TlBiSiS4 (#14); r²SCAN+rVV10; electrons per atom (filled shells, Tl 6s): 1.9; band centre from the valence band top (filled shells, Tl 6s): -3.64 eV; electrons per atom (filled shells, Tl 6p): 0.8; electrons per atom (filled shells, Bi 6s): 2.0; band centre from the valence band top (filled shells, Bi 6s): -9.57 eV; electrons per atom (filled shells, Bi 6p): 2.1
Rh8SnGe2 (Immm); r2SCAN meta-GGA; electrons per atom (filled shells, Rh 4d): 8.3; band centre from the Fermi level (filled shells, Rh 4d): -2.61 eV; electrons per atom (filled shells, Sn 5s): 1.3; band centre from the Fermi level (filled shells, Sn 5s): -8.69 eV; electrons per atom (filled shells, Sn 5p): 2.5; band centre from the Fermi level (filled shells, Sn 5p): -4.39 eV
C2H4AgN3S2 (#14); r²SCAN+rVV10; electrons per atom (filled shells, H 1s): 0.5; band centre from the valence band top (filled shells, H 1s): -8.71 eV; electrons per atom (filled shells, S 3p): 4.4; band centre from the valence band top (filled shells, S 3p): -2.88 eV
W2Co3P (P63/mmc); r2SCAN meta-GGA; electrons per atom (filled shells, W 5d): 5.1; band centre from the Fermi level (filled shells, W 5d): -3.13 eV; electrons per atom (filled shells, Co 3d): 7.9; band centre from the Fermi level (filled shells, Co 3d): -2.38 eV; electrons per atom (filled shells, P 3p): 3.6; band centre from the Fermi level (filled shells, P 3p): -6.28 eV
La3Ni4 (#63); r2SCAN meta-GGA; electrons per atom (filled shells, La 5d): 2.5; band centre from the Fermi level (filled shells, La 5d): -2.17 eV; electrons per atom (filled shells, La 4f): 0.2; band centre from the Fermi level (filled shells, La 4f): -1.71 eV; electrons per atom (filled shells, Ni 3d): 8.8; band centre from the Fermi level (filled shells, Ni 3d): -1.86 eV
Y2MnHfO6 (#14); r²SCAN+U; electrons per atom (filled shells, Y 4d): 1.2; band centre from the valence band top (filled shells, Y 4d): -4.14 eV; electrons per atom (filled shells, Mn 3d): 5.2; band centre from the valence band top (filled shells, Mn 3d): -2.53 eV; electrons per atom (filled shells, Hf 5d): 1.7; band centre from the valence band top (filled shells, Hf 5d): -4.60 eV
Ba2LaCo2TaO8 (P2/m); r²SCAN+U; electrons per atom (filled shells, Co 3d): 7.2; band centre from the valence band top (filled shells, Co 3d): -3.11 eV; electrons per atom (filled shells, Ta 5d): 2.3; band centre from the valence band top (filled shells, Ta 5d): -5.33 eV; electrons per atom (filled shells, O 2p): 5.1; band centre from the valence band top (filled shells, O 2p): -3.38 eV
Rh4ZnGa3 (#47); r2SCAN meta-GGA; electrons per atom (filled shells, Rh 4d): 8.5; band centre from the Fermi level (filled shells, Rh 4d): -2.83 eV; electrons per atom (filled shells, Zn 3d): 10; band centre from the Fermi level (filled shells, Zn 3d): -7.33 eV; electrons per atom (filled shells, Ga 4s): 1.0; band centre from the Fermi level (filled shells, Ga 4s): -7.96 eV